Compound & Space group & Case & Functional & Remark & Result & expt. \\
\hline
MoSiC$_2$ & P3m1, trigonal & (0001) biaxial strain, ε$_∥$ = +1.5%, ε$_⊥$ = 0 & PET-OMat-S (machine-learned potential) & - & energy difference ΔE with respect to the unstrained lattice 6.964 meV atom⁻¹; mean in-plane stress (negative in compression) 6.163 GPa & - \\
ordered CdS$_{0.5}$Te$_{0.5}$ & P3m1, trigonal & - & PET-OMAD-S (machine-learned potential) & - & mean atomic volume 29.2 A^3/atom & - \\
rutile chromium(IV) oxide & P4$_2$/mnm, tetragonal & - & SCAN & doubtful: it includes the strain energy of another functional's geometry & E$_{form}$ -2.28 eV per atom & formation enthalpy -590 kJ/mol (298 K) \\
HfZr$_2$Ta$_5$Si$_4$ & Cmm2, orthorhombic & - & MACE-MPA-0 (machine-learned potential) & - & Hill-averaged shear modulus G$_H$ 94.27 GPa; aggregate Young's modulus Y (VRH) 241.7 GPa; Poisson's ratio (Voigt–Reuss–Hill average) 0.282; polycrystalline longitudinal sound velocity 5.290 km/s; transverse elastic wave velocity in the polycrystal 2.916 km/s; θ$_D$ from elastic constants 374.8 K & - \\
VFeP$_2$S$_6$ & C2, monoclinic & biaxial ε$_∥$ = +1%, (001) plane & rVV10 & - & largest S–ligand distance in the first coordination shell 2.089 angstrom; (001) out-of-plane strain -0.521 % & - \\
SrTiO$_3$ (strontium titanium trioxide) & P6$_3$/mmc, hexagonal & uniaxial strain ε = -1% along [1$\bar{1}$00] & MACE-MPA-0+D3(BJ) (machine-learned potential) & - & energy difference ΔE with respect to the unstrained lattice 0.196 meV atom⁻¹; uniaxial normal stress (compression negative) -1.405 GPa & - \\
ZrTe2I2 & - & sheet, on the lattice of ThTe2I2 & GGA-PBEsol & without LO-TO splitting & highest optical phonon frequency at Γ 224 cm^-1 & - \\
AlBNSb & P$\bar{6}$m2, hexagonal & - & PBE+D3(BJ) & - & mean atomic volume 17.6 A^3/atom & - \\
ordered Sc$_{0.625}$Al$_{0.375}$N & R$\bar{3}$m, rhombohedral & at 4 gigapascals & r2SCAN+rVV10 & - & conduction-band effective mass 0.35 m₀ & - \\
MoTaN$_2$ & P$\bar{6}$m2, hexagonal & - & GGA-PBE & - & mean atomic volume 10.5 A^3/atom & - \\
ordered Hf$_{0.5}$Zr$_{0.5}$N & P$\bar{6}$m2, hexagonal & - & PET-OMat-S (machine-learned potential) & - & E$_{form}$ -1.77 eV per atom & - \\
ZnSnS2 & P4mm & - & GGA-PBEsol & - & avg. Fermi velocity v$_F$ 4.383 10⁵ m/s & - \\